First-principles data

Mg4Pt3Sb4 (space group P-43m) by DFT (r2SCAN) => energy relative to the most stable decomposition products 44 meV atom⁻¹, density of states at the Fermi energy 0.34 per eV per atom
TaI2Cl2 (space group Immm) by hybrid DFT (HSE06) => calculated minimum direct band gap 2.04 eV
Na2BaUOS4 (space group P4/m) by hybrid DFT (HSE06) => calculated minimum direct band gap 1.61 eV
LiMg2AgIn2 (space group Pmma) by DFT (r2SCAN) => cell volume per atom 20.0 A^3/atom